formula	symmetry	theory	remark	result
In0.1875Al0.6875Ga0.125P/AlP interface, (110) orientation, at the in-plane lattice constant of GaP	-	HSE06+SOC	-	conduction band lineup (AlP measured from In0.1875Al0.6875Ga0.125P) -0.0492 eV; valence band lineup (In0.1875Al0.6875Ga0.125P measured from AlP) 0.314 eV; calculated Eg(In0.1875Al0.6875Ga0.125P) 1.93 eV; calculated Eg(AlP) 2.19 eV
Ia-3 Lu2O3(100) with a C2/c LuNbO4(010) overlayer	-	r2SCAN+rVV10 with HSE06 band edges	-	valence band lineup (LuNbO4 measured from Lu2O3) -0.672 eV; conduction band lineup (LuNbO4 measured from Lu2O3) -1.19 eV
ZnSe/MgSe interface, (001) orientation, at the in-plane lattice constant of Zn0.6875Cd0.3125Se	-	HSE06+SOC	-	conduction band lineup (MgSe measured from ZnSe) 0.469 eV; valence band lineup (ZnSe measured from MgSe) 0.929 eV; calculated Eg(ZnSe) 2.14 eV; calculated Eg(MgSe) 3.54 eV
ZrSSe on PtTeS	-	r2SCAN+rVV10 with HSE06 band edges	-	conduction band lineup (ZrSSe measured from PtTeS) 0.274 eV
InP/InAlAs (In fraction 0.1875) interface, (001) orientation, at the in-plane lattice constant of InP	-	HSE06+SOC	-	conduction band lineup (In0.1875Al0.8125As measured from InP) 0.479 eV; valence band lineup (InP measured from In0.1875Al0.8125As) -0.110 eV; calculated Eg(InP) 1.38 eV; calculated Eg(In0.1875Al0.8125As) 1.75 eV
4H-SiC with an amorphous Zr0.7Be0.3O1.7 overlayer	-	r2SCAN with hybrid band edges	a learned potential made the glass; this method failed a lab check: barrier for electrons	conduction band discontinuity (Zr0.7Be0.3O1.7 minus 4H-SiC) 0.634 eV
P6_3/mmc Ho(10-10)/C2/c Y2SiO5(20-1) junction	-	r2SCAN+rVV10	this method failed a lab check: work of separation	work of separation (WoS) 1.52 J/m2
Fm-3m Pb(110) on Ia-3 La2O3(110)	-	r2SCAN+rVV10 with HSE06 band edges	this method failed a lab check: a barrier's change between two metals on one substrate	φBn 1.76 eV; φBp 3.15 eV
P2_1/m ZrSe3(001) with a Pa-3 SrN2O6(110) overlayer	-	r2SCAN+rVV10 with HSE06 band edges	-	valence band lineup (SrN2O6 measured from ZrSe3) -2.94 eV; conduction band lineup (SrN2O6 measured from ZrSe3) 1.90 eV
Cmc2_1 BaMgF4(010)/Pnma LaYO3(100) junction	-	r2SCAN+rVV10	-	work of separation (WoS) 1.02 J/m2; minimum interfacial distance 2.49 Å; interfacial dipole -0.119 eV
GaAs/In0.25Al0.125Ga0.625As0.875Sb0.125 on In0.125Al0.875As(001)	-	HSE06+SOC	-	conduction band lineup (In0.25Al0.125Ga0.625As0.875Sb0.125 measured from GaAs) -0.0846 eV; valence band lineup (GaAs measured from In0.25Al0.125Ga0.625As0.875Sb0.125) -0.135 eV; calculated Eg(GaAs) 1.14 eV; calculated Eg(In0.25Al0.125Ga0.625As0.875Sb0.125) 0.919 eV
P4/nmm PaAs2(001) on F-43m GaP(100)	-	r2SCAN+rVV10	this method failed a lab check: work of separation	work of separation (WoS) 1.38 J/m2
Fm-3m Ag(111)/Pnma Sr2Sn(001) junction, coincidence cell 4	-	r2SCAN+rVV10	-	minimum interfacial distance 2.86 Å; interfacial dipole 1.99 eV
Os(0001) on top of orthorhombic perovskite-type LaScO3(100)	-	r2SCAN+rVV10	this method failed a lab check: a work of adhesion's change between two substrates	interfacial cleavage energy 1.69 J/m2; interfacial work of adhesion (bounded above by 2γ of the metal) 1.69 J/m2; wetting angle 122 deg
In0.6875Al0.3125As/In0.5625Al0.4375As on GaSb(001)	-	HSE06+SOC	-	conduction band lineup (In0.5625Al0.4375As measured from In0.6875Al0.3125As) 0.155 eV; valence band lineup (In0.6875Al0.3125As measured from In0.5625Al0.4375As) 0.0285 eV; calculated Eg(In0.6875Al0.3125As) 0.704 eV; calculated Eg(In0.5625Al0.4375As) 0.887 eV
rock-salt TiC	Fm-3m	r2SCAN+rVV10	-	DFT (r2SCAN+rVV10) work of adhesion to the nickel (111) surface 3.40 J/m2
BiTeI on BiClTe	-	r2SCAN+rVV10	-	interface binding energy 10.6 meV/Å^2; interlayer distance 3.72 Å; interfacial dipole -0.00185 eV
Pnma BaCO3(101)/Fm-3m ZrO2(110) junction, coincidence cell 2	-	r2SCAN+rVV10	-	work of separation (WoS) 1.21 J/m2; minimum interfacial distance 2.21 Å; interfacial dipole -1.08 eV
P-6m2 TaN(10-10)/I4_1/amd MoB(001) junction	-	r2SCAN+rVV10	-	work of separation (WoS) 2.32 J/m2; minimum interfacial distance 1.48 Å; contact potential difference V_CPD 0.762 eV
2D heterostructure GeI2/PtS2	-	r2SCAN+rVV10 with HSE06 band edges	-	conduction band lineup (GeI2 measured from PtS2) 0.638 eV
Fm-3m Au(100)/Fm-3m GeTe(100) junction	-	r2SCAN+rVV10	this method failed a lab check: work of separation	work of separation (WoS) 1.46 J/m2
Cmcm BaPdS2(110) on Cmcm YBO3(100)	-	r2SCAN+rVV10 with HSE06 band edges	-	valence band lineup (BaPdS2 measured from YBO3) 2.27 eV; conduction band lineup (BaPdS2 measured from YBO3) -3.64 eV
Fm-3m LaTe(100) on Pmc21 AlInN2(010) [wurtzite (10-10)]	-	r2SCAN+rVV10	-	minimum interfacial distance 2.41 Å; interfacial dipole -1.46 eV
P4/mmm PdHg(111)/Fm-3m TaN(100) junction	-	r2SCAN+rVV10	-	work of separation (WoS) 1.86 J/m2; minimum interfacial distance 2.26 Å; contact potential difference V_CPD 1.45 eV
Fm-3m Pt(111) on Fm-3m LaSb(100)	-	r2SCAN+rVV10	-	work of separation (WoS) 2.72 J/m2; minimum interfacial distance 2.67 Å; contact potential difference V_CPD 1.98 eV
film of Pm-3n Nb3Ge(100) on P4_2/nmc ZrO2(001)	-	r2SCAN+rVV10 with HSE06 band edges	this method failed a lab check: a barrier's change between two metals on one substrate	φBn 0.969 eV; φBp 4.72 eV
P6_3/mmc TaS2(0001)/Pnma GaO2H(100) junction	-	r2SCAN+rVV10	-	minimum interfacial distance 3.11 Å; interfacial dipole 0.0528 eV
La8GeP5	I-4	DFT (r2SCAN)	-	formation energy -1.44 eV/atom
Fm-3m CoSi2(111) on Pm-3m Na3OCl(100)	-	r2SCAN+rVV10 with HSE06 band edges	this method failed a lab check: a barrier's change between two metals on one substrate	φBn 0.767 eV; φBp 2.89 eV
Cmc2_1 HfGeTe4(010)/Fdd2 Ag2O3(110) junction	-	r2SCAN+rVV10	-	work of separation (WoS) 1.60 J/m2; minimum interfacial distance 1.83 Å; interfacial dipole -1.66 eV
Al0.625Ga0.375As0.9375Sb0.0625/Ge interface, (110) orientation, at the in-plane lattice constant of Ge	-	HSE06+SOC	-	valence band lineup (Al0.625Ga0.375As0.9375Sb0.0625 measured from Ge) -0.858 eV; calculated Eg(Al0.625Ga0.375As0.9375Sb0.0625) 1.76 eV; calculated Eg(Ge) 0.716 eV
BaMg5Bi4	P-3m1	DFT (r2SCAN)	-	V/N 31.1 Å3/atom